DFT results

r²SCAN, without spin-orbit coupling, averaged at 300 K predicts that zinc blende beryllium telluride has a mean hole mass of 0.41 mₑ. r²SCAN, averaged at 300 K, over all directions predicts that Li2SiS3 [Cmc21] has a mean hole mass of 1.45 mₑ. r²SCAN+rVV10, without spin-orbit coupling, averaged at 300 K, over all directions predicts that rhombohedral ScInSe₂ [R3̄m, No. 166] has a mean hole mass of 0.21 mₑ.